Computed values

Formula	Symmetry	System	Method	Remark	Result
amorphous In-Ga-Zn-O (In:Ga:Zn = 3:2:1)	-	Ga atom (neighbours O at 1.81, 1.82, 1.82 and 2.01 Å; nearest metal In at 2.85 Å; 2.9 Å from the defect) at an O vacancy (charge +2; the missing O was bonded to 1 In, 2 Ga and 1 Zn; nearest metals Zn at 2.4 Å, Ga at 2.5 Å, In at 2.8 Å, Ga at 2.9 Å and Ga at 3.5 Å)	r2SCAN ΔSCF	not checked against measurements; a learned potential made the glass; without the cell's charged background, about 0.2 eV higher per unit of positive charge	core-level Ga 2p binding-energy shift (relative to its element's mean in the defect-free film) 0.55 eV
CHF$_{3}$ adsorbed at the bare (001) face of monoclinic HfO$_{2}$	-	coverage 0.95 × 10¹⁴ cm⁻², molecular state	r2SCAN+rVV10	the surface is metastable, as it has a lower form; a bond of the surface opens	deformation energy of the surface 0.21 eV; deformation energy of the adsorbate 0.08 eV; interaction energy of the deformed adsorbate and surface -1.03 eV; nonlocal dispersion term of the adsorption energy -0.27 eV; zero-point energy change on adsorption 0.03 eV; highest harmonic wavenumber of the adsorbate 3169 cm-1
ZB GaAs	-	Cl in an interstitial position, charge state +1, free-carrier scattering neglected, defect concentration 1 × 10²⁰ cm⁻³	HSE06 (partly with r2SCAN force constants) + T-matrix and Boltzmann transport	the same calculation in r2SCAN missed its lab check on dopants that give free carriers; the defect's scattering is probably a little low; from a small supercell, whose images affect the defect strongly; rough, as an atom is too loosely held to be harmonic	lattice thermal conductivity at 200 K 33.4 W/(m K); lattice thermal conductivity at 400 K 19.6 W/(m K); lattice thermal conductivity at 600 K 13.9 W/(m K)
Ru(0001) (clean)	-	band of the symmetric Ru-N stretch of NH2 bonded to two Ru (one mode per cell) at the reacting site after the step NH3 → NH2* + H* (NH3 dissociates at a bond to H), in-plane cell area of 1.0 nm²	r2SCAN+rVV10	the product may have lower forms	mean length of the stretching bonds 2.104 Å; Cartesian force constant between the bond's two atoms (along the bond) 7.4 eV/Å²
shorted FeCAP made of (001)-oriented Pca21 ZrO$_{2}$ and Mo(110) electrodes	-	8 cation planes thick, bcc Mo strained to fit the film, abrupt single-domain model, polarization counted from cubic fluorite, with 1 O added for each outermost cation at its top interface	RPBE on r2SCAN+rVV10 geometries	not checked against measurements; an energy is sensitive to the k-mesh	energy difference between the polarities (polarized up minus down) -0.22 J/m²
TiSi	Pnma, No. 62	Mn solute, chemical-potential range limited by precipitation of the pure elements or by vacancies forming spontaneously, without other compounds as competing phases	RPBE on r2SCAN geometries	the same calculation in r2SCAN missed its lab check	equilibrium activation energy of diffusion by Ti vacancies, from its most stable site (Ti-rich) 7.13 eV; equilibrium activation energy of diffusion by Ti vacancies, from its most stable site (Si-rich) 4.35 eV
NbP	I4$_{1}$md, No. 109	freestanding 0.66-nm-thick (112)-oriented thin film, 6 atomic planes, different top and bottom terminations (top: Nb), ordered array of 3.4 H adatoms per nm² on the upper surface	PBEsol on rescaled r2SCAN geometries	not checked against measurements	adsorption energy per H atom (against ½ H2, negative if bound, without zero-point energy) -1.05 eV
H interstitial in an amorphous SiO$_{2}$ stack sandwiched between TaN(001) electrodes, with 4.0 more O atoms per nm²	-	depth in electrode 3.2 Å (from interface 1), sheet density 8.0×10¹³ cm⁻²	DFT-HSE06	one site in one model	Bader charge of the H atom -0.51 e
cubic Y$_{2}$O$_{3}$	-	Y-site Si adjacent to H in an interstitial position, charge 0, C3 symmetry, local vibrational mode: the 2nd highest of 4, a bend or wag of H across its bond to Si, 2-fold degenerate	DFT-r2SCAN	the structure may be metastable in r2SCAN	share of the mode's kinetic energy (on the defect's H) 0.93; share of the mode's kinetic energy (on an O 1.68 Å from the defect's Si) 0.02
SiCl$_{3}$ on Si-terminated Mo$_{3}$Si(110) with 11.8 O atoms per nm² preadsorbed	-	in-plane cell area 1.35 nm²	rev-vdW-DF2	the surface itself rearranges; the layer has a lower arrangement that the search missed	shortest bond from adsorbate Si to surface Si 2.41 Å; longest Cl-Si bond length within the adsorbate 2.07 Å
H-covered Si$_{0.5}$Ge$_{0.5}$(100) surface (2×1, 1 H on each dimer atom)	-	etch step (*Ge)(*Si)(*SiH)GeH + H2O(g) → (*Ge)(*SiH)GeH(OH) + *SiH (H2O breaking the Ge-Si back bond), reactive Ge (initial bond lengths to H, Si, Si, Ge of 1.54, 2.40, 2.46, 2.44 Å), scission of the 2.40 Å bond, 1.22 nm² supercell	HSE06-D3(BJ)//r2SCAN+rVV10 with a ωB97M-V cluster correction	not checked against measurements; one random arrangement of the alloy	adsorption energy before reaction (negative if bound) -0.25 eV; reaction energy (from the separated reactants to the product) 0.63 eV
one nitrogen atom introduced into the amorphous Ru$_{70}$Ta$_{30}$ structure	-	mean of the per-cell values	DFT-r2SCAN	not checked against measurements; the glass itself settled at a site, which makes this unsure; a most stable site has a host atom moved to another place, and a lower one may have been missed; a learned potential made the glass	zero-point correction to the solution energy at the most stable site (from N2 gas) 0.02 eV; zero-point correction to the activation energy of diffusion -0.02 eV
SiC	F-43m, No. 216	F_i at the Si-terminated core of the Lomer dislocation, Burgers vector 1/2⟨110⟩, line along ⟨110⟩, glide plane (001), core structure: 5/7 ring, one defect per 12.3 Å of line	HSE06 on r2SCAN geometries	the same calculation in r2SCAN missed its lab check in Si; the crystal between the cell's cores is strongly sheared	binding energy to the dislocation (positive if they attract, Fermi level 0.34 eV above the valence band) 4.83 eV; binding energy to the dislocation (positive if they attract, Fermi level 2.18 eV above the valence band) 3.12 eV
beta-Si$_{3}$N$_{4}$	-	Si on the N site adjacent to Si-site Ti, charge +3, spin 1, on the N site with 3 Si at a mean 1.74 Å, about Cs symmetry, nucleus: Si with 4 N at 1.70 to 1.79 Å, 3.13 Å from the atom with the most spin, mean of 2 alike	DD-PBE0 on HSE06 geometries	-	net spin on the atom (in its Voronoi cell) 0.004 electrons
Al/Ru-terminated RuAl(110) with one Al atom 2.1 Å below the surface replaced by Mo	-	-	r2SCAN+rVV10 on rescaled rev-vdW-DF2 geometries	the same calculation in rev-vdW-DF2 missed its lab check on pure metals; the slab may have a lower magnetic state	substitution energy (Mo taken from solid Mo, Al returned to solid Al) 0.54 eV; segregation energy (from the like site 4.2 Å deep, negative if this site is favored) -0.02 eV
the gas-phase dissociation TaCl4(OSiH3) → TaCl4 + SiH3O	-	-	CCSD(T)//ωB97X-D3(BJ)	not checked against measurements	bond dissociation energy at 0 K 4.82 eV
bixbyite Sc$_{2}$O$_{3}$	-	O-site F adjacent to Sc-site Zr, charge 0, on the Sc site with 6 O at 2.08 to 2.16 Å, atom: Zr with 5 O at 2.05 to 2.24 Å and 1 F at 2.64 Å, part of the defect	DFT-r2SCAN	-	Bader charge of Zr (ground state) 1.88 e
amorphous Ga-Zn oxide (Ga:Zn = 1:1)	-	O atom (bonded to 2 Ga and 1 Zn; 2.82 Å from the defect) at an O vacancy holding two H (charge +2; as one H on metal and a hydroxyl; the missing O was bonded to 1 Ga and 2 Zn; nearest metals Ga at 1.7 Å, Zn at 2.1 Å, Zn at 2.1 Å, Zn at 2.9 Å and Zn at 3.8 Å)	LAK on r2SCAN geometries	such values missed their lab check; a learned potential made the glass	quadrupole coupling C_Q of ¹⁷O 4.81 MHz
vdW heterobilayer (top layer MgCl$_{2}$, bottom layer PtS$_{2}$, 0° twist, AbC AbC stacking)	-	stacking sequence read from the bottom up, capital letters denote anions, lattice-matched by strain	rev-vdW-DF2	not checked against measurements	valence band maximum relative to the vacuum above -6.316 eV; conduction band minimum relative to the vacuum above -4.602 eV
am-SiO$_{2}$ with a surface OH concentration of 4.1 per nm²	-	Si atom (in CH4Si; bonded to H and C, and to 2 O of the surface) of the adsorbed product of the step O-H* + O-SiH2Me* → (O)2SiHMe* + H2 (earlier: SiH3Me binds at O-H and loses H as H2), adsorbed at an areal density of 0.69/nm²	r2SCAN ΔSCF on r2SCAN+rVV10 geometries	its lab check passed, but had no case like this; one small patch, and a learned potential made the glass; the surface is metastable, as it has a lower form; the product may have lower forms	core-level Si 2p3/2 binding energy (from the vacuum level of the adsorbate-free surface, calibrated to one measured line) 107.92 eV; core-level Si 2p3/2 binding-energy shift (relative to the substrate's own line) -0.94 eV; initial-state part of the Si 2p3/2 shift (relative to the substrate's own line) -0.97 eV; final-state (screening) part of the Si 2p3/2 shift (relative to the substrate's own line) 0.03 eV
MoGe$_{2}$N$_{4}$ homobilayer, layers parallel, sliding from AbBcBbA BcCaCcB into AbBcBbA CaAbAaC stacking	-	bottom-up stacking notation, uppercase anions	rev-vdW-DF2	the same calculation in r2SCAN+rVV10 missed its lab check	width of a shear domain wall (Frenkel-Kontorova model) 6.31 nm
the reaction Rh(acac)(cod)* + O* → Rh(cyclo[CCH2CH2CHCHCH2CH2CH])(acac)* + OH* on Rh(211)	-	acac: acetylacetonate, cod: 1,5-cyclooctadiene	rev-vdW-DF2	-	C-H distance in the transition state (breaking bond) 1.56 Å; magnitude of the transition state's imaginary frequency (rigid slab) 1566 cm-1; net Bader charge on the adsorbate in the transition state -1.03 e
transition structure for the gas-phase insertion reaction between TiI4 and GeH2 to give Ti(GeH2I)I3	-	singlet pathway, elementary step 2 of 2	ωB97X-D3(BJ)	-	magnitude of the imaginary frequency 39 cm-1; total Hirshfeld charge on the first reactant's atoms -0.07 e
Zr-substituted perovskite PbTiO$_{3}$ (4 Zr on Ti sites per 8 formula units)	-	1 SQS, stress = 0, SG Cc, pseudocubic a ≤ b ≤ c	r2SCAN+rVV10	not checked against measurements; the cell is polar, so this may be a frozen ferroelectric's response; includes local shifts around the defects	ionic polarization from formal charges 46.6 μC/cm²